{"formula": "RbCaCl3", "sg": "P4/mbm", "case": "(100) surface, 3.7 Å film", "xc": "r2SCAN", "EA [eV]": 1.83}